Formula & Symmetry & Theory & Result \\
\hline
cubic ZnS & - & the study of doping limits (r²SCAN, against HSE06's band edges) & E$_F$ − E$_V$ at the p-type doping limit -0.36 eV; E$_{CBM}$ − E$_{pin}$ for n-type doping 0.12 eV \\
ZnMoO$_4$ & No. 12 & the study of doping limits (r²SCAN, against HSE06's band edges) & E$_F$ − E$_V$ at the p-type doping limit 1.69 eV \\
Ag$_2$MgSiSe$_4$ & No. 7 & the study of doping limits (r²SCAN+rVV10, against HSE06's band edges) & E$_F$ − E$_V$ at the p-type doping limit 0.40 eV; E$_{CBM}$ − E$_{pin}$ for n-type doping 1.00 eV \\
Cd4ZnTe5 & I-4 & the study of doping limits (r²SCAN, against HSE06's band edges) & E$_F$ − E$_V$ at the p-type doping limit -0.30 eV; E$_{CBM}$ − E$_{pin}$ for n-type doping -0.29 eV \\
SnO$_2$ & No. 60 & the study of doping limits (r²SCAN, against HSE06's band edges) & E$_F$ − E$_V$ at the p-type doping limit 0.86 eV \\
CdIn$_2$GeN$_4$ & No. 31 & the study of doping limits (r²SCAN, against HSE06's band edges) & E$_F$ − E$_V$ at the p-type doping limit 2.21 eV; E$_{CBM}$ − E$_{pin}$ for n-type doping -1.68 eV; max(n-type doping limit below CBM, p-type doping limit above VBM) 2.21 eV \\
CuHgInTe$_3$ & No. 122 & the study of doping limits (r²SCAN+rVV10, against HSE06's band edges) & E$_F$ − E$_V$ at the p-type doping limit -0.01 eV; E$_{CBM}$ − E$_{pin}$ for n-type doping 0.203 eV \\
Ag$_2$BeSnS$_4$ & No. 82 & the study of doping limits (r²SCAN+rVV10, against HSE06's band edges) & E$_F$ − E$_V$ at the p-type doping limit 0.21 eV; E$_{CBM}$ − E$_{pin}$ for n-type doping 0.439 eV \\
Sc$_2$O$_2$(SO$_3$) & No. 14 & the study of doping limits (r²SCAN, against HSE06's band edges) & E$_F$ − E$_V$ at the p-type doping limit 1.40 eV \\
LaZnPO & No. 129 & the study of doping limits (r²SCAN, against HSE06's band edges) & E$_F$ − E$_V$ at the p-type doping limit 0.06 eV; E$_{CBM}$ − E$_{pin}$ for n-type doping 0.04 eV \\
ordered Mg$_{0.75}$Hg$_{0.25}$S & No. 121 & the study of doping limits (r²SCAN+rVV10, against HSE06's band edges) & E$_F$ − E$_V$ at the p-type doping limit 0.57 eV; E$_{CBM}$ − E$_{pin}$ for n-type doping 0.20 eV \\
Sb2SiTe4 & R3m & the study of doping limits (r²SCAN+rVV10, against HSE06's band edges) & E$_F$ − E$_V$ at the p-type doping limit 0.46 eV \\
Ge$_3$As$_2$Se$_6$ & No. 166 & the study of doping limits (r²SCAN+rVV10, against HSE06's band edges) & E$_F$ − E$_V$ at the p-type doping limit -0.07 eV \\
BaHfN2 & P4/nmm & the study of doping limits (r²SCAN, against HSE06's band edges) & E$_F$ − E$_V$ at the p-type doping limit 0.33 eV; E$_{CBM}$ − E$_{pin}$ for n-type doping -0.84 eV \\
CdInSbTe & No. 31 & the study of doping limits (r²SCAN, against HSE06's band edges) & E$_F$ − E$_V$ at the p-type doping limit 0.00 eV \\
Ga$_4$GeSb$_2$Te & No. 121 & the study of doping limits (r²SCAN+rVV10, against HSE06's band edges) & E$_F$ − E$_V$ at the p-type doping limit -0.05 eV; E$_{CBM}$ − E$_{pin}$ for n-type doping 0.57 eV \\